Relaxed structures from a DFT study of these cases:
- interstitial Br in NiSi (Pnma); Br takes a site of Si and pushes that atom out
- a neutral Ni vacancy in NiSi (Pnma)
- Br trapped at a vacancy of Ni in NiSi (Pnma)
- a neutral Si vacancy in NiSi (Pnma)
- Br trapped at a vacancy of Si in NiSi (Pnma)
- Br migration by the interstitial mechanism in NiSi (Pnma); at rest Br takes a site of Si and pushes that atom out

They can include metastable forms, forms that only their symmetry keeps from distorting, and reference structures, such as a clean host or a free molecule. Many lattices were held, and may come from another functional. Learned potentials proposed many of the starting structures, and made any amorphous part.

A supercell (1 Br, 48 Ni and 48 Si atoms), relaxed in r2SCAN:
97
Lattice="0 0 -11.1441 0 -10.0322 -5.572 -10.2128 0 -5.572" pbc="T T T"
Ni -10.141 -9.175 -21.238
Si -9.262 -9.171 -19.064
Si -9.26 -5.862 -19.028
Ni -7.697 -7.521 -18.456
Ni -5.173 -7.53 -17.767
Si -6.754 -9.191 -17.18
Si -6.738 -5.857 -17.186
Si -8.541 -7.527 -16.271
Si -3.496 -7.549 -16.278
Si -8.555 -4.187 -16.246
Si -8.556 -0.837 -16.246
Ni -10.132 -9.135 -15.707
Ni -10.141 -5.884 -15.665
Ni -5.074 -5.851 -15.668
Ni -5.081 -9.173 -15.643
Ni -10.15 -2.511 -15.62
Ni -7.601 -9.188 -14.988
Ni -2.517 -9.143 -14.957
Ni -2.544 -5.952 -14.98
Ni -7.619 -5.877 -15.002
Ni -7.613 -2.509 -14.977
Si -6.024 -7.511 -14.394
Si -0.894 -7.535 -14.383
Si -6.102 -4.236 -14.437
Si -6.1 -0.779 -14.431
Si -9.261 -9.189 -13.451
Si -4.213 -9.164 -13.47
Si -9.263 -5.878 -13.487
Si -4.237 -5.863 -13.463
Br -4.082 -2.515 -13.498
Si -9.297 -2.508 -13.434
Ni -7.696 -7.529 -12.883
Ni -2.597 -7.508 -12.881
Ni -7.7 -4.162 -12.863
Ni -7.703 -0.855 -12.863
Ni -2.594 -4.373 -12.749
Ni -2.593 -0.641 -12.748
Ni -5.177 -7.522 -12.198
Ni -0.02 -7.532 -12.205
Ni -0.02 -4.205 -12.16
Ni -5.224 -4.247 -12.134
Ni -5.227 -0.772 -12.129
Si -6.745 -9.19 -11.612
Si -1.641 -9.154 -11.62
Si -6.756 -5.855 -11.61
Si -6.763 -2.506 -11.569
Si -1.618 -5.923 -11.538
Si -1.684 -2.508 -11.446
Si -8.547 -7.528 -10.698
Si -3.499 -7.501 -10.714
Si -8.581 -4.186 -10.659
Si -8.577 -0.832 -10.661
Si -3.493 -4.219 -10.607
Si -3.489 -0.801 -10.609
Ni -10.181 -2.503 -10.157
Ni -5.075 -9.2 -10.096
Ni -10.128 -5.914 -10.138
Ni -5.082 -5.878 -10.072
Ni -5.071 -2.51 -10.071
Ni -7.617 -9.171 -9.43
Ni -2.545 -9.088 -9.409
Ni -7.598 -5.862 -9.417
Ni -2.521 -5.912 -9.384
Ni -7.623 -2.507 -9.406
Ni -2.51 -2.511 -9.338
Si -6.019 -7.536 -8.816
Si -0.891 -7.512 -8.802
Si -6.015 -4.187 -8.83
Si -0.892 -4.225 -8.842
Si -6.017 -0.829 -8.834
Si -0.893 -0.795 -8.842
Si -4.241 -9.193 -7.889
Si -4.219 -5.885 -7.892
Si -4.207 -2.508 -7.874
Si -9.17 -2.51 -7.825
Ni -2.596 -4.263 -7.37
Ni -2.597 -0.759 -7.373
Ni -2.597 -7.539 -7.304
Ni -7.678 -4.199 -7.306
Ni -7.678 -0.821 -7.305
Ni -0.022 -7.516 -6.629
Ni 0.001 -4.274 -6.646
Ni -5.153 -4.179 -6.642
Ni -5.153 -0.826 -6.645
Ni 0 -0.732 -6.645
Si -1.403 -2.505 -6.517
Si -1.617 -9.124 -5.965
Si -1.637 -5.89 -6.044
Si -6.746 -2.505 -6.042
Si -3.451 -4.334 -5.195
Si -3.452 -0.679 -5.198
Ni -5.104 -2.503 -4.541
Si -2.309 -2.505 -4.389
Si -0.926 -4.489 -3.23
Si -0.928 -0.522 -3.22
Ni -1.184 -2.509 -2.448
Ni -0.02 -0.814 -1.014

A supercell (1 Br, 48 Ni and 48 Si atoms), relaxed in r2SCAN:
97
Lattice="0 0 -11.1441 0 -10.0322 -5.572 -10.2128 0 -5.572" pbc="T T T"
Ni -10.17 -9.185 -21.239
Si -9.307 -9.204 -19.029
Si -9.274 -5.839 -19.035
Ni -7.725 -7.509 -18.437
Ni -5.161 -7.497 -17.766
Si -6.804 -9.197 -17.238
Si -6.759 -5.829 -17.183
Si -3.453 -7.478 -16.293
Si -8.575 -7.513 -16.241
Si -8.556 -4.174 -16.248
Si -8.579 -0.842 -16.241
Ni -5.103 -9.171 -15.825
Ni -5.081 -5.835 -15.666
Ni -10.164 -2.52 -15.675
Ni -10.152 -9.209 -15.606
Ni -10.14 -5.835 -15.638
Ni -5.212 -2.776 -15.518
Ni -2.471 -9.16 -15.081
Ni -7.655 -9.19 -15.001
Ni -7.639 -5.85 -14.975
Ni -2.494 -5.856 -14.971
Ni -7.634 -2.502 -14.987
Si -6.07 -7.506 -14.453
Si -0.9 -7.516 -14.398
Si -6.054 -0.86 -14.374
Si -6.072 -4.295 -14.265
Si -4.269 -9.128 -13.825
Si -9.304 -5.869 -13.452
Si -4.189 -5.848 -13.477
Si -9.289 -2.541 -13.481
Si -9.294 -9.204 -13.424
Si -4.187 -2.62 -13.355
Ni -7.699 -7.536 -12.874
Ni -2.593 -7.487 -12.881
Ni -7.724 -0.857 -12.871
Ni -2.592 -0.874 -12.873
Ni -2.563 -4.259 -12.819
Ni -7.74 -4.212 -12.834
Ni -5.124 -7.534 -12.228
Ni -0.02 -7.462 -12.201
Ni -0.029 -4.197 -12.17
Ni -5.146 -0.844 -12.222
Ni -5.172 -4.25 -12.121
Si -3.592 -9.223 -11.652
Si -1.336 -9.2 -11.733
Si -6.81 -9.192 -11.576
Si -6.779 -5.881 -11.584
Si -6.757 -2.522 -11.618
Si -1.633 -2.535 -11.612
Si -1.621 -5.864 -11.54
Si -8.57 -7.528 -10.664
Si -8.581 -4.179 -10.65
Si -3.457 -4.18 -10.66
Si -8.566 -0.854 -10.675
Si -3.46 -0.841 -10.708
Si -3.537 -7.257 -10.498
Ni -10.151 -5.872 -10.094
Ni -10.147 -2.51 -10.051
Ni -5.068 -2.522 -10.124
Ni -5.151 -9.063 -10.02
Ni -5.13 -5.789 -10.047
Ni -7.629 -9.203 -9.392
Ni -2.481 -9.019 -9.425
Ni -7.629 -5.837 -9.398
Ni -7.632 -2.508 -9.403
Ni -2.511 -2.501 -9.424
Ni -2.463 -5.766 -9.317
Si -6.072 -0.822 -8.949
Si -0.885 -0.835 -8.872
Si -6.051 -7.452 -8.767
Si -0.883 -7.499 -8.804
Si -6.034 -4.139 -8.789
Si -0.891 -4.146 -8.8
Si -4.158 -9.17 -7.863
Si -4.202 -5.815 -7.856
Si -9.292 -2.502 -7.859
Si -4.224 -2.491 -7.945
Ni -2.551 -0.842 -7.415
Ni -2.584 -7.467 -7.304
Ni -7.71 -4.162 -7.299
Ni -2.597 -4.134 -7.286
Ni -7.683 -0.827 -7.303
Ni -5.173 -0.681 -6.839
Ni -0.042 -7.521 -6.616
Ni -5.155 -4.15 -6.616
Ni -0.019 -4.198 -6.617
Ni -0.029 -0.908 -6.633
Si -1.63 -9.186 -6.096
Si -6.724 -2.491 -6.056
Si -1.618 -5.828 -6.037
Si -1.553 -2.562 -6.047
Si -3.449 -4.243 -5.107
Br -3.625 -1.268 -4.828
Ni -2.366 -2.745 -3.669
Si -0.828 -4.257 -3.198
Si -0.9 -0.833 -3.204
Ni -0.042 -0.842 -1.025

A supercell (1 Br, 48 Ni and 48 Si atoms), relaxed in r2SCAN:
97
Lattice="0 0 -11.1441 0 -10.0322 -5.572 -10.2128 0 -5.572" pbc="T T T"
Ni -10.149 -9.184 -21.248
Si -9.277 -9.231 -19.072
Si -9.3 -5.856 -19.038
Ni -7.718 -7.548 -18.462
Ni -5.162 -7.546 -17.777
Si -6.765 -9.188 -17.168
Si -6.8 -5.86 -17.244
Si -8.564 -7.556 -16.263
Si -3.46 -7.528 -16.283
Si -8.551 -4.168 -16.251
Si -8.563 -0.835 -16.253
Ni -5.105 -5.858 -15.816
Ni -10.154 -9.205 -15.657
Ni -5.074 -9.154 -15.645
Ni -10.135 -5.87 -15.612
Ni -10.132 -2.501 -15.635
Ni -2.491 -5.828 -15.056
Ni -7.622 -9.188 -14.971
Ni -2.506 -9.159 -14.969
Ni -7.657 -5.879 -15.016
Ni -7.61 -2.5 -14.973
Si -6.131 -4.233 -14.5
Si -6.055 -7.514 -14.421
Si -0.904 -7.515 -14.413
Si -6.116 -0.817 -14.386
Si -4.312 -5.842 -13.782
Si -9.311 -9.204 -13.459
Si -4.192 -9.175 -13.47
Si -9.304 -2.512 -13.451
Br -4.013 -2.506 -13.47
Si -9.286 -5.86 -13.435
Ni -7.704 -7.526 -12.878
Ni -2.579 -7.517 -12.874
Ni -7.695 -4.174 -12.867
Ni -2.485 -4.268 -12.825
Ni -7.719 -0.86 -12.85
Ni -2.532 -0.749 -12.782
Ni -0.007 -7.624 -12.219
Ni -5.112 -7.478 -12.207
Ni -5.2 -4.341 -12.167
Ni 0 -4.077 -12.212
Ni -5.242 -0.762 -12.118
Si -1.259 -5.869 -11.753
Si -6.748 -9.18 -11.624
Si -1.641 -9.199 -11.583
Si -6.816 -5.868 -11.581
Si -3.55 -5.854 -11.617
Si -6.766 -2.522 -11.584
Si -1.621 -2.495 -11.532
Si -8.584 -7.524 -10.689
Si -8.576 -4.181 -10.665
Si -8.572 -0.832 -10.659
Si -3.483 -0.771 -10.646
Si -3.543 -7.795 -10.443
Si -3.587 -3.96 -10.367
Ni -5.111 -9.313 -10.075
Ni -10.167 -5.86 -10.104
Ni -10.147 -2.504 -10.114
Ni -5.119 -2.406 -10.063
Ni -5.112 -5.907 -10.016
Ni -7.629 -9.181 -9.432
Ni -7.619 -5.865 -9.404
Ni -2.543 -5.877 -9.446
Ni -7.612 -2.5 -9.408
Ni -2.47 -9.339 -9.35
Ni -2.465 -2.395 -9.337
Si -6.021 -7.591 -8.801
Si -0.914 -7.541 -8.827
Si -6.031 -4.157 -8.837
Si -0.891 -4.188 -8.837
Si -6.035 -0.778 -8.797
Si -0.872 -0.791 -8.82
Si -4.208 -9.231 -7.858
Si -4.188 -5.881 -7.859
Si -9.27 -2.478 -7.928
Si -4.205 -2.472 -7.869
Ni -2.597 -4.189 -7.383
Ni -2.588 -7.557 -7.329
Ni -7.707 -4.175 -7.318
Ni -7.705 -0.814 -7.304
Ni -2.582 -0.791 -7.335
Ni -5.163 -4.177 -6.667
Ni -0.047 -7.532 -6.632
Ni -0.036 -4.187 -6.63
Ni -5.165 -0.808 -6.637
Ni -0.025 -0.814 -6.626
Si -1.63 -5.858 -6.094
Si -6.759 -2.494 -6.067
Si -1.597 -2.504 -6.143
Si -1.613 -9.167 -6.006
Si -3.449 -4.184 -5.221
Si -3.445 -0.859 -5.199
Ni -5.124 -2.502 -4.57
Ni -2.434 -2.528 -4.042
Si -0.872 -4.178 -3.289
Si -0.865 -0.861 -3.239
Ni -0.028 -0.866 -1.048

A supercell (1 Br, 48 Ni and 48 Si atoms), relaxed in r2SCAN:
97
Lattice="0 0 -11.1441 0 -10.0322 -5.572 -10.2128 0 -5.572" pbc="T T T"
Ni -10.141 -9.192 -21.235
Si -9.269 -9.186 -19.052
Si -9.253 -5.863 -19.015
Ni -7.702 -7.52 -18.459
Ni -5.166 -7.505 -17.786
Si -6.751 -9.189 -17.203
Si -6.755 -5.86 -17.182
Si -8.536 -7.493 -16.259
Si -3.473 -7.55 -16.29
Si -8.559 -4.173 -16.246
Si -8.545 -0.861 -16.238
Ni -5.081 -9.176 -15.691
Ni -10.112 -9.13 -15.712
Ni -5.107 -5.953 -15.603
Ni -10.155 -5.873 -15.644
Ni -10.16 -2.517 -15.632
Ni -7.607 -9.182 -15.007
Ni -2.505 -9.161 -14.971
Ni -2.487 -5.987 -14.953
Ni -7.617 -5.82 -14.98
Ni -7.598 -2.523 -14.968
Si -0.893 -7.553 -14.38
Si -6.041 -7.546 -14.38
Si -6.02 -4.167 -14.359
Si -6.037 -0.778 -14.343
Si -4.221 -9.165 -13.519
Si -9.293 -5.848 -13.458
Si -9.206 -9.177 -13.425
Si -4.214 -5.896 -13.43
Si -9.3 -2.514 -13.446
Si -4.127 -2.513 -13.344
Ni -7.696 -7.505 -12.877
Ni -2.59 -7.537 -12.865
Ni -7.71 -4.172 -12.868
Ni -7.708 -0.841 -12.87
Ni -2.641 -4.341 -12.773
Ni -2.623 -0.713 -12.811
Ni -5.171 -7.546 -12.191
Ni -0.015 -7.531 -12.202
Ni -5.146 -4.187 -12.178
Ni -5.152 -0.834 -12.171
Ni -0.029 -4.214 -12.146
Si -6.779 -9.196 -11.62
Si -1.599 -9.175 -11.647
Si -6.761 -5.838 -11.617
Si -6.765 -2.507 -11.614
Si -1.624 -5.922 -11.544
Si -1.704 -2.522 -11.452
Si -8.548 -7.53 -10.679
Si -3.471 -7.55 -10.684
Si -8.608 -4.165 -10.673
Si -8.579 -0.841 -10.672
Si -3.472 -4.222 -10.61
Si -3.475 -0.795 -10.643
Ni -5.117 -9.17 -10.096
Ni -10.146 -5.913 -10.139
Ni -5.07 -5.892 -10.13
Ni -5.073 -2.506 -10.129
Ni -7.62 -9.2 -9.422
Ni -2.517 -9.24 -9.434
Ni -2.502 -5.909 -9.39
Ni -7.62 -5.844 -9.428
Ni -7.629 -2.511 -9.428
Ni -2.526 -2.487 -9.381
Si -6.04 -4.193 -8.91
Si -6.041 -0.83 -8.893
Si -6.041 -7.515 -8.828
Si -0.903 -7.534 -8.819
Si -0.904 -4.2 -8.833
Si -0.881 -0.816 -8.844
Si -4.215 -5.892 -7.968
Si -4.245 -2.504 -7.96
Si -4.227 -9.187 -7.895
Si -9.191 -2.524 -7.842
Ni -2.554 -4.193 -7.359
Ni -2.605 -0.788 -7.412
Ni -2.599 -7.564 -7.332
Ni -7.695 -4.184 -7.303
Ni -7.686 -0.851 -7.311
Ni -5.223 -4.21 -6.808
Ni -5.23 -0.835 -6.718
Ni -0.003 -7.542 -6.633
Ni -0.072 -4.199 -6.611
Ni -0.015 -0.778 -6.641
Si -1.521 -2.431 -6.258
Si -1.573 -5.943 -6.115
Si -1.623 -9.149 -5.985
Si -6.713 -2.514 -6.007
Si -3.557 -0.549 -5.382
Br -3.607 -4.202 -5.117
Ni -0.015 -2.471 -4.536
Ni -5.038 -2.352 -4.393
Si -2.592 -1.937 -3.954
Si -0.899 -4.506 -3.188
Si -0.775 -0.52 -3.151
Ni -1.217 -2.544 -2.42
Ni -0.017 -0.82 -0.999

A supercell (1 Br, 48 Ni and 48 Si atoms), relaxed in r2SCAN:
97
Lattice="0 0 -11.1441 0 -10.0322 -5.572 -10.2128 0 -5.572" pbc="T T T"
Ni -10.17 -9.194 -21.245
Si -9.312 -9.21 -19.038
Si -9.35 -5.854 -19.002
Ni -7.732 -7.564 -18.457
Ni -5.14 -7.556 -17.747
Si -6.751 -9.214 -17.188
Si -6.74 -5.912 -17.247
Si -8.602 -7.582 -16.291
Si -3.43 -7.544 -16.253
Si -8.63 -4.16 -16.246
Ni -10.167 -9.209 -15.657
Ni -5.031 -9.236 -15.699
Ni -10.188 -5.868 -15.66
Ni -5.029 -5.946 -15.647
Ni -10.151 -2.489 -15.644
Si -6.321 -4.111 -15.408
Ni -7.654 -9.219 -14.996
Ni -2.489 -9.212 -14.984
Ni -7.717 -5.933 -15.044
Ni -2.472 -5.831 -15.024
Ni -7.651 -2.381 -15.014
Si -6.046 -7.731 -14.472
Si -0.904 -7.533 -14.406
Si -6.109 -0.718 -14.405
Si -6.066 -5.574 -13.575
Si -9.311 -9.169 -13.461
Si -4.185 -9.173 -13.489
Si -9.364 -5.851 -13.472
Br -4.187 -2.613 -13.528
Si -9.293 -2.517 -13.458
Si -3.824 -5.87 -13.281
Ni -2.548 -7.623 -12.857
Ni -7.658 -7.422 -12.866
Ni -7.713 -0.867 -12.857
Ni -7.681 -4.185 -12.838
Ni -2.482 -4.169 -12.786
Ni -2.567 -0.76 -12.827
Ni -5.149 -7.466 -12.207
Ni -0.066 -7.539 -12.204
Ni -0.036 -4.146 -12.203
Ni -5.214 -0.801 -12.156
Ni -5.194 -4.297 -11.967
Si -1.616 -9.23 -11.576
Si -6.746 -9.146 -11.622
Si -1.635 -5.881 -11.584
Si -6.754 -2.516 -11.547
Si -1.613 -2.454 -11.549
Si -6.824 -5.859 -11.343
Si -8.615 -7.512 -10.666
Si -3.466 -7.545 -10.654
Si -8.572 -0.854 -10.675
Si -3.473 -0.852 -10.66
Si -8.606 -4.173 -10.623
Si -3.426 -4.191 -10.591
Ni -5.068 -9.197 -10.105
Ni -10.191 -5.852 -10.086
Ni -10.165 -2.489 -10.1
Ni -5.046 -5.9 -9.983
Ni -5.062 -2.532 -10.045
Ni -7.65 -9.154 -9.423
Ni -2.513 -9.215 -9.395
Ni -2.511 -5.876 -9.381
Ni -7.615 -2.502 -9.384
Ni -2.505 -2.49 -9.366
Ni -7.656 -5.87 -9.304
Si -6.01 -7.565 -8.774
Si -0.924 -7.544 -8.82
Si -6.025 -4.192 -8.779
Si -0.91 -4.173 -8.829
Si -6.018 -0.832 -8.836
Si -0.89 -0.827 -8.817
Si -4.207 -9.214 -7.883
Si -9.297 -2.485 -7.897
Si -4.203 -2.495 -7.857
Si -4.195 -5.866 -7.83
Ni -2.598 -7.549 -7.301
Ni -7.721 -4.18 -7.301
Ni -2.608 -4.187 -7.335
Ni -7.717 -0.761 -7.346
Ni -2.584 -0.811 -7.331
Ni -5.149 -0.767 -6.669
Ni -0.048 -7.521 -6.626
Ni -0.03 -4.177 -6.626
Ni -0.03 -0.84 -6.623
Ni -5.195 -4.163 -6.539
Si -1.628 -5.856 -6.082
Si -1.618 -2.504 -6.103
Si -6.778 -2.405 -6.149
Si -1.635 -9.182 -6.021
Si -3.408 -4.198 -5.174
Si -8.581 -0.779 -5.156
Si -3.43 -0.783 -5.183
Ni -5.109 -2.295 -4.628
Ni -2.463 -2.499 -3.986
Si -0.875 -4.156 -3.263
Si -0.914 -0.831 -3.25
Ni -0.045 -0.827 -1.062

A supercell (1 Br, 48 Ni and 48 Si atoms), relaxed in r2SCAN:
97
Lattice="0 0 -11.1441 0 -10.0322 -5.572 -10.2128 0 -5.572" pbc="T T T"
Ni -10.154 -9.184 -21.231
Si -9.308 -5.833 -19.057
Si -9.302 -9.184 -19.039
Ni -7.739 -7.497 -18.422
Ni -5.157 -7.475 -17.719
Si -6.762 -9.169 -17.2
Si -6.761 -5.833 -17.163
Si -8.562 -4.182 -16.252
Si -8.6 -7.532 -16.237
Si -3.45 -7.485 -16.242
Si -8.512 -0.837 -16.224
Ni -5.06 -9.142 -15.73
Ni -10.148 -5.854 -15.675
Ni -5.075 -5.846 -15.662
Ni -10.155 -2.517 -15.657
Ni -10.182 -9.261 -15.63
Ni -7.638 -9.173 -14.995
Ni -2.497 -9.165 -14.999
Ni -7.632 -5.856 -14.982
Ni -2.506 -5.814 -14.984
Ni -7.618 -2.507 -14.981
Si -6.029 -7.514 -14.413
Si -0.906 -7.496 -14.43
Si -6.064 -4.285 -14.291
Si -6.072 -0.831 -14.314
Si -4.2 -9.147 -13.557
Si -9.31 -5.875 -13.488
Si -4.211 -5.834 -13.476
Si -9.303 -2.525 -13.467
Si -9.264 -9.191 -13.417
Si -4.176 -2.574 -13.387
Ni -7.709 -7.5 -12.893
Ni -2.623 -7.424 -12.949
Ni -7.737 -4.209 -12.851
Ni -2.571 -4.22 -12.844
Ni -7.73 -0.838 -12.846
Ni -2.639 -0.837 -12.841
Ni -5.16 -7.523 -12.221
Ni -0.015 -7.473 -12.224
Ni -0.033 -4.18 -12.18
Ni -5.146 -0.831 -12.189
Ni -5.157 -4.228 -12.147
Si -1.607 -8.953 -11.762
Si -6.731 -9.154 -11.638
Si -6.758 -5.871 -11.592
Si -1.626 -5.848 -11.583
Si -6.759 -2.534 -11.626
Si -1.635 -2.522 -11.602
Si -8.562 -7.522 -10.68
Si -3.475 -7.513 -10.702
Si -8.597 -4.173 -10.665
Si -3.451 -4.221 -10.667
Si -8.538 -0.84 -10.677
Si -3.471 -0.835 -10.646
Ni -5.056 -2.558 -10.159
Ni -5.075 -5.866 -10.092
Ni -10.149 -5.849 -10.103
Ni -10.188 -2.451 -10.059
Ni -5.15 -8.949 -9.924
Ni -7.617 -9.196 -9.411
Ni -2.504 -5.891 -9.411
Ni -7.633 -5.845 -9.411
Ni -7.635 -2.528 -9.423
Ni -2.495 -2.532 -9.425
Ni -2.428 -9.063 -9.342
Si -6.09 -0.833 -9.051
Si -0.909 -4.203 -8.858
Si -0.904 -0.831 -8.865
Si -0.868 -7.502 -8.799
Si -6.027 -4.187 -8.848
Si -6.065 -7.417 -8.715
Si -4.2 -2.56 -7.986
Si -4.212 -5.874 -7.908
Si -4.175 -9.132 -7.821
Si -9.264 -2.519 -7.846
Ni -2.627 -4.283 -7.378
Ni -2.569 -7.488 -7.275
Ni -7.706 -4.208 -7.324
Ni -7.697 -0.839 -7.299
Ni -2.539 -0.835 -7.344
Ni -5.278 -0.839 -7.039
Ni -0.013 -4.232 -6.651
Ni -0.032 -7.522 -6.611
Ni -5.163 -4.183 -6.65
Ni -0.036 -0.836 -6.64
Ni -10.209 -0.837 -6.504
Si -1.608 -2.752 -6.2
Si -6.736 -2.553 -6.064
Si -1.633 -9.181 -6.03
Si -1.626 -5.855 -6.013
Si -3.48 -4.194 -5.129
Br -4.234 -0.834 -5.097
Si -1.725 -0.84 -5.039
Ni -5.151 -2.749 -4.351
Ni -2.436 -2.64 -3.771
Si -0.871 -4.199 -3.223
Si -0.818 -0.838 -2.953

A supercell (1 Br, 48 Ni and 48 Si atoms), relaxed in r2SCAN:
97
Lattice="0 0 -11.1441 0 -10.0322 -5.572 -10.2128 0 -5.572" pbc="T T T"
Ni -10.134 -9.169 -21.203
Si -9.29 -5.809 -19.079
Si -9.284 -9.172 -19.033
Ni -7.713 -7.524 -18.444
Ni -10.194 -7.436 -17.801
Ni -5.163 -7.529 -17.747
Si -6.749 -9.177 -17.173
Si -6.766 -5.859 -17.194
Si -1.615 -9.11 -17.064
Si -8.565 -7.548 -16.25
Si -8.556 -4.193 -16.251
Si -3.478 -7.502 -16.23
Si -8.514 -0.842 -16.205
Ni -10.203 -9.215 -15.671
Ni -10.133 -5.888 -15.666
Ni -5.085 -5.835 -15.688
Ni -5.068 -9.145 -15.633
Ni -10.136 -2.522 -15.632
Ni -7.616 -9.19 -14.983
Ni -7.62 -5.878 -15.002
Ni -2.519 -5.804 -15.009
Ni -7.585 -2.522 -14.977
Ni -2.506 -9.14 -14.913
Si -6.019 -7.495 -14.389
Si -0.899 -7.465 -14.419
Si -6.092 -4.251 -14.384
Si -6.049 -0.799 -14.438
Si -4.205 -9.162 -13.454
Si -9.273 -5.89 -13.498
Si -4.24 -5.81 -13.489
Si -9.281 -2.543 -13.466
Si -9.259 -9.184 -13.423
Br -3.851 -2.492 -13.448
Ni -7.703 -7.521 -12.884
Ni -2.632 -7.387 -12.948
Ni -7.687 -0.846 -12.875
Ni -2.531 -4.318 -12.772
Ni -7.7 -4.172 -12.848
Ni -2.553 -0.658 -12.685
Ni -5.173 -7.494 -12.211
Ni -10.184 -4.27 -12.233
Ni -0.033 -4.161 -12.189
Ni -5.223 -4.269 -12.117
Ni -5.205 -0.738 -12.137
Si -1.565 -8.941 -11.855
Si -6.766 -9.172 -11.62
Si -6.764 -5.865 -11.604
Si -6.733 -2.504 -11.593
Si -1.609 -5.879 -11.54
Si -1.623 -2.523 -11.528
Si -8.563 -7.516 -10.681
Si -3.464 -7.527 -10.724
Si -8.578 -4.16 -10.655
Si -8.513 -0.835 -10.692
Si -3.491 -4.229 -10.613
Si -3.488 -0.791 -10.571
Ni -5.097 -9.097 -10.103
Ni -5.08 -5.918 -10.081
Ni -10.148 -5.843 -10.122
Ni -5.051 -2.511 -10.091
Ni -10.194 -2.439 -10.043
Ni -7.611 -9.178 -9.415
Ni -2.529 -9.193 -9.418
Ni -2.511 -5.917 -9.404
Ni -7.611 -5.848 -9.42
Ni -7.624 -2.501 -9.403
Ni -2.512 -2.524 -9.374
Si -6.024 -4.195 -8.868
Si -0.89 -4.225 -8.866
Si -6.034 -0.823 -8.876
Si -0.916 -0.824 -8.857
Si -6.047 -7.514 -8.78
Si -0.909 -7.537 -8.803
Si -4.223 -9.18 -7.886
Si -4.228 -5.927 -7.921
Si -9.27 -2.511 -7.856
Si -4.213 -2.513 -7.894
Ni -2.643 -4.316 -7.44
Ni -2.588 -7.552 -7.293
Ni -7.701 -4.194 -7.327
Ni -7.682 -0.831 -7.298
Ni -2.564 -0.819 -7.282
Ni -5.196 -4.223 -6.698
Ni -5.194 -0.813 -6.716
Ni 0.001 -0.842 -6.665
Ni -0.028 -7.516 -6.616
Si -1.555 -2.767 -6.333
Si -1.631 -5.881 -6.05
Si -6.766 -2.528 -6.075
Si -3.494 -4.282 -5.282
Si -1.572 -0.842 -5.083
Si -3.845 -0.851 -5.019
Ni -5.146 -2.632 -4.576
Ni -2.464 -2.686 -4.174
Si -0.891 -4.197 -3.251
Si -0.802 -0.754 -2.939
Ni -0.002 -0.855 -0.917

A supercell (1 Br, 48 Ni and 48 Si atoms), relaxed in r2SCAN:
97
Lattice="0 0 -11.1441 0 -10.0322 -5.572 -10.2128 0 -5.572" pbc="T T T"
Ni -10.191 -9.203 -21.214
Si -9.303 -9.191 -19.013
Si -9.294 -5.873 -19.047
Ni -7.702 -7.545 -18.471
Ni -5.145 -7.575 -17.791
Si -6.741 -9.183 -17.17
Si -6.768 -5.92 -17.165
Si -8.578 -7.497 -16.279
Si -3.448 -7.544 -16.261
Si -8.578 -4.188 -16.24
Si -8.59 -0.837 -16.237
Ni -10.159 -9.153 -15.683
Ni -10.159 -5.839 -15.653
Ni -5.076 -5.907 -15.645
Ni -10.192 -2.499 -15.641
Ni -5.099 -9.031 -15.528
Ni -7.656 -9.111 -14.982
Ni -7.629 -5.857 -14.981
Ni -2.506 -5.88 -14.954
Ni -7.648 -2.517 -15.001
Ni -2.484 -9.079 -14.843
Si -6.093 -0.838 -14.576
Si -0.892 -7.504 -14.359
Si -6.038 -4.192 -14.436
Si -6.049 -7.458 -14.292
Si -4.232 -2.536 -13.625
Si -9.32 -9.161 -13.462
Si -9.291 -5.839 -13.474
Si -4.205 -5.807 -13.46
Si -9.303 -2.516 -13.441
Si -4.128 -8.919 -13.224
Ni -7.705 -4.163 -12.901
Ni -2.605 -4.155 -12.896
Ni -7.735 -0.836 -12.863
Ni -7.734 -7.489 -12.85
Ni -2.549 -7.389 -12.81
Ni -5.318 -0.842 -12.504
Ni -0.041 -7.493 -12.187
Ni -0.02 -4.227 -12.197
Ni -5.147 -4.123 -12.22
Ni -5.2 -7.384 -12.101
Si -1.527 -2.57 -11.689
Si -6.776 -9.187 -11.639
Si -1.627 -9.138 -11.63
Si -6.768 -5.783 -11.595
Si -1.639 -5.782 -11.553
Si -6.751 -2.521 -11.598
Br -3.526 -0.834 -11.151
Si -8.575 -7.52 -10.67
Si -8.577 -4.213 -10.709
Si -3.452 -4.162 -10.69
Si -8.581 -0.836 -10.66
Si -3.46 -7.458 -10.647
Ni -5.074 -9.158 -10.19
Ni -10.158 -5.872 -10.083
Ni -5.075 -5.802 -10.072
Ni -10.157 -2.556 -10.11
Ni -5.104 -2.667 -9.963
Ni -2.494 -9.165 -9.465
Ni -7.646 -9.184 -9.427
Ni -7.626 -5.849 -9.409
Ni -2.505 -5.822 -9.382
Ni -7.659 -2.592 -9.408
Ni -2.485 -2.619 -9.279
Si -6.349 -0.834 -8.978
Si -6.032 -7.513 -8.862
Si -0.912 -7.503 -8.827
Si -0.891 -4.195 -8.789
Si -4.089 -0.834 -8.835
Si -0.883 -0.832 -8.796
Si -6.048 -4.242 -8.724
Si -4.232 -9.178 -8.048
Si -4.198 -5.901 -7.887
Si -9.322 -2.549 -7.888
Si -4.13 -2.787 -7.659
Ni -2.604 -7.56 -7.324
Ni -7.732 -4.223 -7.279
Ni -7.748 -0.84 -7.275
Ni -2.538 -0.841 -7.255
Ni -2.549 -4.316 -7.242
Ni -5.112 -0.836 -6.672
Ni -0.023 -7.477 -6.623
Ni -0.041 -4.215 -6.618
Ni -0.043 -0.833 -6.608
Ni -5.2 -4.322 -6.532
Si -1.53 -9.138 -6.114
Si -1.625 -2.567 -6.059
Si -6.776 -2.521 -6.066
Si -1.642 -5.921 -5.983
Si -3.458 -4.252 -5.081
Si -3.478 -0.841 -5.074
Ni -5.072 -2.556 -4.621
Ni -2.491 -2.546 -3.894
Si -0.81 -0.837 -3.372
Si -0.911 -4.202 -3.256
Ni -2.439 -0.846 -1.968
Ni -0.032 -0.835 -1.08
